ωB97X-D3(BJ) predicts that the gas-phase oxidative addition Ir(EtCp) + Cl2 → Ir(EtCp)Cl2 has a q$_{Hirshfeld}$(Ir) in the first reactant of 0.04 e, a d(Cl–Cl) of the reacting bond in the second reactant of 1.98 Å, a Mayer bond order of the reacting Cl–Cl bond in the second reactant of 1.10 and a reaction-site Cl charge in the second reactant from Hirshfeld population analysis of 0 e.
LAK ΔSCF on r2SCAN geometries predicts that an added O atom (bonded to 3 W at 2.06 to 2.17 Å and 1 Al at 2.17 Å; 1.4 Å outside the electrode's outer plane) at interstitial O (1.4 Å outside the electrode's outer plane) in a stack of amorphous Al2O3 between W(110) electrodes with 6.2 more O per nm² (remark: atoms' shifts narrowly missed their lab check; one small model of the interface; the stack has a lower, rebuilt form; the oxide's binding energies are probably too high) has an O 1s CEBE (zero at E$_{F}$, scale calibrated to one measured line) of 530.62 eV.
HSE06 gives a complex of H at an interstitial site and Si substituting for Hf (H$_{\mathrm{i}}$–Si$_{\mathrm{Hf}}$) in ferroelectric orthorhombic hafnium oxide (charge 0, spin 1/2, about C1 symmetry, nucleus: Hf with 7 O at 2.09 to 2.28 Å, 3.29 Å from the atom with the most spin) (remark: this charge is never the stable one; the electron may be partly the host's own) a net spin within the atom's Voronoi cell of 0.004 electrons and an integrated d spin density inside the atomic PAW sphere of 0.003 electrons.
optB88-vdW on rev-vdW-DF2 geometries gives an ordered monolayer of the phosphonic acid C11H23O3P (R-PO(OH)2 → RPO3H* + ½ H2, R = undec-10-enyl) on bare (111)-oriented silver surface (molecular coverage 4.63 nm⁻², 1 per periodic cell) (remark: not checked against measurements; noisy by about 0.05 eV) a work function of the bare surface of 4.80 eV.
RPBE//r2SCAN+rVV10 predicts that the reaction Hf(Me2amd)* + F* + H(Me2amd)(g) → Hf(Me2amd)2* + HF(g) (Me2amd = N,N'-dimethylacetamidinate) at a top Hf atom (originally bonded to 6 F) on HfF4(-111) (1.78 nm² cell) (remark: not checked against measurements) has a reaction energy of ligand uptake of 1.21 eV.
r2SCAN+rVV10 predicts that a 4-layer stack of MoSi2N4 in AbBcBbA CaAbAaC AbBcBbA BcCaCcB stacking (stacking listed bottom to top, anions in uppercase) (remark: not checked against measurements) has an E$_{v}$(Γ) vs. top-surface vacuum level of -5.172 eV, a fraction of the VBM state localized on layer 1 from the bottom of 6 %, a fraction of the VBM state localized on layer 2 from the bottom of 86 %, a fraction of the VBM state localized on layer 3 from the bottom of 7 %, a fraction of the VBM state localized on layer 4 from the bottom of 0.00 % and a CBM energy at the K point referenced to the top-surface vacuum level of -3.560 eV.
RPBE//rev-vdW-DF2 gives the reaction Ru(C2H5)Cp(CO)2* → Ru(C2H5)Cp(CO)* + CO* on Ru(0001) precovered with 7.5 CO per nm² (1.59 nm² cell) (remark: the reactant is unbound in this method, so this means little) an energy barrier for the surface reaction from the adsorbed initial state of 0.38 eV.
rev-vdW-DF2 predicts that an ordered monolayer of the phosphonic acid C11H23O3P (R-PO(OH)2 → RPO3H* + ½ H2, R = undec-10-enyl) on bare Ni(111) (4.81 molecules per nm², 1 per cell) (remark: not checked against measurements; uncertain by about 0.2 μB) has a Δμ$_{spin}$ of the ferromagnetic slab (coated − uncoated) of 0.2 μB per molecule.
r2SCAN with a full core hole predicts that the mean spectrum of 8 random O atoms in a-InGaZnO (In:Ga:Zn = 10:1:1) (pristine structure from quench run 5, 1 eV line broadening, absolute energy scale set by the measured peak of ZnO) (remark: such values missed their lab check; a learned potential made the glass) has a leading-edge position of the O K-edge XAS at σ$_{abs}$ = 0.25 Mb of 531.58 eV, an absorption-weighted mean photon energy ⟨E⟩ at the O K edge from 528 to 548 eV of 538.27 eV, an energy position of peak 1 of 2 in the O K-edge X-ray absorption near-edge structure of 533.5 eV and an O K-edge XAS peak position (peak 2 of 2) of 538.3 eV.
PBEsol ΔSCF on r2SCAN+rVV10 geometries gives a Cl atom (bonded to Ta; Cl-Ta 2.24 Å) of intact adsorbed TaCl5 on β-Si$_{3}$N$_{4}$(0001):F,NH (6.0 and 6.0 nm⁻²) (θ = 0.67 nm⁻²) (remark: its lab check passed, but had no case like this) a Cl 2p3/2 core ionization energy (relative to the vacuum level of the surface with no adsorbate, calibrated using one experimental peak) of 205.49 eV.
PBEsol ΔSCF on r2SCAN+rVV10 geometries gives a surface Zr atom (bonded to 6 O, and to Br of the adsorbate; 1.5 Å below the adsorbate-free surface's top heavy atom; one of 2 alike) beside intact adsorbed HfBr4 on hydroxylated monoclinic ZrO$_{2}$(-111) surface (4.5 bridging OH/nm²) (θ = 0.75 nm⁻²) (remark: its lab check passed, but had no case like this; a bond of the surface opens; less sure for a transition metal in a compound) a ΔBE(Zr 3d5/2) vs. the substrate peak of 0.10 eV.
LAK on r2SCAN geometries predicts that an O atom (bonded to 2 In and 2 Zn at 1.97 to 2.34 Å) in amorphous ternary oxide containing indium and zinc in a mole ratio of 1 to 3 (defect-free quenched configuration #5) (remark: such values missed their lab check; a learned potential made the glass) has a ¹⁷O QCC (C_Q) of -1.87 MHz.
r2SCAN+rVV10 predicts that a surface Ga atom (bonded to 3 O, and to C of the adsorbate; 0.1 Å above the adsorbate-free surface's top heavy atom; one of 2 alike) beside reacted AlMe3 (split into C2H6Al (on Ga and O) and CH3 (on Ga)) on pristine β-Ga$_{2}$O$_{3}$(010) (θ = 0.73 nm⁻²) (remark: the surface is metastable, as it has a lower form; other products may be lower) has a minimum bond distance r$_{min}$(Ga–O) of 1.86 Å, a largest bond length d(Ga–O) of 1.95 Å and a d(Ga–C_ads) of 1.95 Å.
r2SCAN on HSE06 geometries gives a complex of Mn substituting for Ga and As substituting for N (Mn$_{\mathrm{Ga}}$–As$_{\mathrm{N}}$) in wurtzite gallium nitride in No. 186 (charge -1, spin 5/2, about C3v symmetry, nucleus: Mn with 3 N at 2.05 Å and 1 As at 2.35 Å, part of the defect and with the most spin) (remark: transition-metal guests' couplings missed their lab check; the orbital term is left out, and may be large) an A$_{iso}$(⁵⁵Mn) of -51.7 MHz and an axial hyperfine constant b(⁵⁵Mn) (A∥ = A$_{iso}$ + 2b) of -2.46 MHz.
r2SCAN gives an O atom (bonded to 2 In and 1 Ga; to 2 In and 2 Ga without the defect; 2.90 Å from the defect) at an O vacancy (charge +2; the missing O was bonded to 1 In, 2 Ga and 1 Zn; nearest metals In at 2.4 Å, Ga at 2.5 Å, Zn at 2.7 Å, Ga at 2.8 Å and Zn at 3.2 Å) in a-InGaZnO (In:Ga:Zn = 1:4:1) (remark: such values missed their lab check; a learned potential made the glass; includes a lasting rearrangement of the glass) a ¹⁷O QCC (C_Q) of 4.83 MHz and a η$_{Q}$ of 0.48.
ωB97M-V/SMD//B3LYP-D4 with no outer waters predicts that the aqueous conversion of [Cu(C6H4O2)2]³⁻ (roughly seesaw, singlet, ligand bound by 4 phenolic O) to [Cu(C6H4O2)2]³⁻ (T-shaped, singlet, ligand bound by 3 phenolic O) (ligand, in any protonation state: catecholate) (remark: not checked against measurements) has a standard Gibbs energy change at 25 °C of -1.5 kJ mol⁻¹.